Compound & Symmetry & Method & Remark & Energy of mixing from Mn8Co and Cr8Co in the I4/mmm structure [meV/atom] \\
\hline
CoCr$_{5}$Mn$_{3}$ & Imm2, no. 44 & MACE-MPA-0 (machine-learned potential) & doubtful: the cell and its end members may not have kept one structure & 9.726 \\